r²SCAN+rVV10 run on orthorhombic LiSrIn₂Cl₅ (Cmc2₁) finished: per-atom electron population of the occupied In(5s) states = 1.9, occupied In 5s band center relative to the valence band maximum = -2.42 eV, per-atom electron population of the occupied In(5p) states = 0.8, per-atom electron population of the occupied Cl(3p) states = 5.6, occupied Cl 3p band center relative to the valence band maximum = -3.16 eV
r²SCAN run on orthorhombic Ca₃Mg₂In₂ (Immm) finished: per-atom electron population of the occupied In(5s) states = 1.6, indium 5s band centre (filled states only, Fermi level at zero) = -5.29 eV, per-atom electron population of the occupied In(5p) states = 3.5, indium 5p band centre (filled states only, Fermi level at zero) = -1.43 eV
r²SCAN run on Ce2AcCuN4 (Cmcm) finished: per-atom electron population of the occupied Ce(5d) states = 1.8, occupied Ce 5d band center relative to the valence band maximum = -2.31 eV, per-atom electron population of the occupied Ce(4f) states = 1.0, occupied Ce 4f band center relative to the valence band maximum = -0.91 eV, per-atom electron population of the occupied Cu(3d) states = 9.5, occupied Cu 3d band center relative to the valence band maximum = -2.17 eV
r²SCAN run on RbK2AgO2 (Pnnm) finished: per-atom electron population of the occupied Rb(4p) states = 6.0, occupied Rb 4p band center relative to the valence band maximum = -10.95 eV, per-atom electron population of the occupied K(3p) states = 6.0, occupied K 3p band center relative to the valence band maximum = -13.27 eV, per-atom electron population of the occupied Ag(4d) states = 9.6, occupied Ag 4d band center relative to the valence band maximum = -3.41 eV
r²SCAN run on monoclinic TaPt₈Zn₂ (C2/m) finished: per-atom electron population of the occupied Ta(5d) states = 3.8, tantalum 5d band centre (filled states only, Fermi level at zero) = -3.80 eV, per-atom electron population of the occupied Pt(5d) states = 9.0, platinum 5d band centre (filled states only, Fermi level at zero) = -3.49 eV, per-atom electron population of the occupied Zn(3d) states = 10, zinc 3d band centre (filled states only, Fermi level at zero) = -7.30 eV
r²SCAN run on monoclinic Tl₃Al₇S₁₂ (P2₁) finished: per-atom electron population of the occupied Tl(6s) states = 1.9, occupied Tl 6s band center relative to the valence band maximum = -3.77 eV, per-atom electron population of the occupied Tl(6p) states = 0.8, per-atom electron population of the occupied Al(3p) states = 1.6, per-atom electron population of the occupied S(3p) states = 4.8, occupied S 3p band center relative to the valence band maximum = -2.43 eV
r²SCAN+rVV10 run on tetragonal Ba₂RhPd₃Bi₄ (P4̄m2) finished: per-atom electron population of the occupied Ba(5p) states = 6.0, barium 5p band centre (filled states only, Fermi level at zero) = -13.72 eV, per-atom electron population of the occupied Rh(4d) states = 8.6, rhodium 4d band centre (filled states only, Fermi level at zero) = -1.90 eV, per-atom electron population of the occupied Pd(4d) states = 9.4, palladium 4d band centre (filled states only, Fermi level at zero) = -3.04 eV
r²SCAN run on orthorhombic K₃PdHS₂O₆Cl₂ (Cmc2₁) finished: per-atom electron population of the occupied S(3p) states = 1.9, occupied S 3p band center relative to the valence band maximum = -6.62 eV, per-atom electron population of the occupied Cl(3p) states = 5.6, occupied Cl 3p band center relative to the valence band maximum = -1.96 eV, per-atom electron population of the occupied O(2p) states = 4.9, occupied O 2p band center relative to the valence band maximum = -3.37 eV
r²SCAN run on orthorhombic Nb₂V₃B₆ (Cmmm) finished: per-atom electron population of the occupied Nb(4d) states = 4.2, niobium 4d band centre (filled states only, Fermi level at zero) = -3.45 eV, per-atom electron population of the occupied V(3d) states = 3.9, vanadium 3d band centre (filled states only, Fermi level at zero) = -2.60 eV, per-atom electron population of the occupied B(2p) states = 2.5, boron 2p band centre (filled states only, Fermi level at zero) = -5.05 eV
r²SCAN run on monoclinic Nb₄Ni₂In₅ (P2/m) finished: per-atom electron population of the occupied In(5p) states = 2.2, indium 5p band centre (filled states only, Fermi level at zero) = -3.56 eV
r²SCAN+U run on Fe5P6TeO24 (P1) finished: per-atom electron population of the occupied Te(5p) states = 1.6, occupied Te 5p band center relative to the valence band maximum = -7.96 eV, per-atom electron population of the occupied O(2p) states = 5.1, occupied O 2p band center relative to the valence band maximum = -4.17 eV
r²SCAN+rVV10 run on In2HfF6 (C2/m) finished: per-atom electron population of the occupied In(5s) states = 1.7, occupied In 5s band center relative to the valence band maximum = -1.91 eV, per-atom electron population of the occupied In(5p) states = 0.6, occupied In 5p band center relative to the valence band maximum = -3.92 eV, per-atom electron population of the occupied Hf(5d) states = 1.5, occupied Hf 5d band center relative to the valence band maximum = -6.13 eV
r²SCAN run on hexagonal Ti₆GeBi₂ (P6̄2m) finished: per-atom electron population of the occupied Bi(6s) states = 1.6, bismuth 6s band centre (filled states only, Fermi level at zero) = -12.18 eV, per-atom electron population of the occupied Bi(6p) states = 3.8, bismuth 6p band centre (filled states only, Fermi level at zero) = -3.89 eV
r²SCAN run on cubic Y₃Ni₆Al₂ (Im3̄m) finished: per-atom electron population of the occupied Y(4d) states = 2.2, yttrium 4d band centre (filled states only, Fermi level at zero) = -2.38 eV, per-atom electron population of the occupied Ni(3d) states = 8.9, nickel 3d band centre (filled states only, Fermi level at zero) = -2.01 eV, per-atom electron population of the occupied Al(3p) states = 2.4, aluminum 3p band centre (filled states only, Fermi level at zero) = -3.13 eV
r²SCAN run on tetragonal VCoRh₂ (P4/mmm) finished: per-atom electron population of the occupied V(3d) states = 3.8, vanadium 3d band centre (filled states only, Fermi level at zero) = -2.52 eV, per-atom electron population of the occupied Co(3d) states = 7.6, cobalt 3d band centre (filled states only, Fermi level at zero) = -2.88 eV, per-atom electron population of the occupied Rh(4d) states = 8.3, rhodium 4d band centre (filled states only, Fermi level at zero) = -3.21 eV
r²SCAN+rVV10 run on monoclinic Ca₂ZnBiAs (P2₁/m) finished: per-atom electron population of the occupied As(4s) states = 1.8, occupied As 4s band center relative to the valence band maximum = -10.67 eV, per-atom electron population of the occupied As(4p) states = 4.9, occupied As 4p band center relative to the valence band maximum = -2.25 eV
r²SCAN+rVV10 run on monoclinic SnN₂S₂ (C2/m) finished: per-atom electron population of the occupied S(3p) states = 4.5, occupied S 3p band center relative to the valence band maximum = -1.68 eV
r²SCAN+rVV10 run on Ag3NbTe2S2 (Cmm2) finished: per-atom electron population of the occupied Ag(4d) states = 9.8, occupied Ag 4d band center relative to the valence band maximum = -4.28 eV, per-atom electron population of the occupied Nb(4d) states = 4.1, occupied Nb 4d band center relative to the valence band maximum = -3.21 eV, per-atom electron population of the occupied Te(5s) states = 1.8, occupied Te 5s band center relative to the valence band maximum = -11.21 eV
r²SCAN run on Ca3(BO3)2 (P-1) finished: per-atom electron population of the occupied B(2p) states = 1.0, occupied B 2p band center relative to the valence band maximum = -4.46 eV, per-atom electron population of the occupied O(2p) states = 5.1, occupied O 2p band center relative to the valence band maximum = -2.72 eV
r²SCAN run on orthorhombic Y₂Zn₃Ga (Pmm2) finished: per-atom electron population of the occupied Y(4d) states = 2.5, yttrium 4d band centre (filled states only, Fermi level at zero) = -1.99 eV, per-atom electron population of the occupied Zn(3d) states = 9.9, zinc 3d band centre (filled states only, Fermi level at zero) = -7.32 eV, per-atom electron population of the occupied Ga(4s) states = 1.3, gallium 4s band centre (filled states only, Fermi level at zero) = -6.58 eV
r²SCAN run on tetragonal La₂PdPt₄Al₃ (P4̄m2) finished: per-atom electron population of the occupied Pt(5d) states = 9.0, platinum 5d band centre (filled states only, Fermi level at zero) = -3.81 eV, per-atom electron population of the occupied Al(3p) states = 2.1, aluminum 3p band centre (filled states only, Fermi level at zero) = -3.40 eV
r²SCAN run on triclinic IrPdPt₃ (P1̄) finished: per-atom electron population of the occupied Ir(5d) states = 7.8, iridium 5d band centre (filled states only, Fermi level at zero) = -3.47 eV, per-atom electron population of the occupied Pd(4d) states = 9.2, palladium 4d band centre (filled states only, Fermi level at zero) = -2.93 eV, per-atom electron population of the occupied Pt(5d) states = 8.9, platinum 5d band centre (filled states only, Fermi level at zero) = -3.60 eV
r²SCAN run on La6In5Ge (Cmmm) finished: per-atom electron population of the occupied In(5p) states = 1.9, indium 5p band centre (filled states only, Fermi level at zero) = -1.51 eV, per-atom electron population of the occupied Ge(4s) states = 1.4, germanium 4s band centre (filled states only, Fermi level at zero) = -8.04 eV, per-atom electron population of the occupied Ge(4p) states = 2.8, germanium 4p band centre (filled states only, Fermi level at zero) = -1.82 eV
r²SCAN run on tetragonal PrCu₂Si₂ (I4/mmm) finished: per-atom electron population of the occupied Pr(5d) states = 2.5, praseodymium 5d band centre (filled states only, Fermi level at zero) = -2.80 eV, per-atom electron population of the occupied Cu(3d) states = 9.7, copper 3d band centre (filled states only, Fermi level at zero) = -3.68 eV, per-atom electron population of the occupied Si(3p) states = 3.1, silicon 3p band centre (filled states only, Fermi level at zero) = -3.34 eV
r²SCAN run on TlRh(SO4)2 (C2/m) finished: per-atom electron population of the occupied S(3p) states = 1.2, occupied S 3p band center relative to the valence band maximum = -7.49 eV, per-atom electron population of the occupied O(2p) states = 4.8, occupied O 2p band center relative to the valence band maximum = -4.34 eV
r²SCAN run on monoclinic BiTeO₄ (Cc) finished: per-atom electron population of the occupied Te(5p) states = 1.6, occupied Te 5p band center relative to the valence band maximum = -4.80 eV, per-atom electron population of the occupied O(2p) states = 5.0, occupied O 2p band center relative to the valence band maximum = -2.59 eV
r²SCAN run on cubic PaRh₃H (Pm3̄m) finished: per-atom electron population of the occupied H(1s) states = 1.0, hydrogen 1s band centre (filled states only, Fermi level at zero) = -7.88 eV
r²SCAN run on Mn2Os(CN)6 (P-31m) finished: per-atom electron population of the occupied N(2p) states = 3.9, occupied N 2p band center relative to the valence band maximum = -4.43 eV
r²SCAN run on cubic Ni₄BiSb₁₂ (Im3̄) finished: per-atom electron population of the occupied Sb(5s) states = 1.8, antimony 5s band centre (filled states only, Fermi level at zero) = -9.50 eV, per-atom electron population of the occupied Sb(5p) states = 3.3, antimony 5p band centre (filled states only, Fermi level at zero) = -3.50 eV
r²SCAN run on monoclinic GaAlO3 (C2/m) finished: per-atom electron population of the occupied O(2p) states = 5.1, occupied O 2p band center relative to the valence band maximum = -2.75 eV
r²SCAN run on orthorhombic Gd₂YMg₃AgAu₂ (Amm2) finished: per-atom electron population of the occupied Gd(5d) states = 2.4, gadolinium 5d band centre (filled states only, Fermi level at zero) = -1.98 eV, per-atom electron population of the occupied Gd(4f) states = 7.0, gadolinium 4f band centre (filled states only, Fermi level at zero) = -5.73 eV, per-atom electron population of the occupied Y(4d) states = 2.3, yttrium 4d band centre (filled states only, Fermi level at zero) = -1.96 eV
r²SCAN+rVV10 run on tetragonal Cs₂PbCl₂F₂ (I4/mmm) finished: per-atom electron population of the occupied Cs(5p) states = 6.0, occupied Cs 5p band center relative to the valence band maximum = -7.08 eV, per-atom electron population of the occupied Pb(6s) states = 1.9, occupied Pb 6s band center relative to the valence band maximum = -5.74 eV, per-atom electron population of the occupied Pb(6p) states = 0.8, occupied Pb 6p band center relative to the valence band maximum = -3.68 eV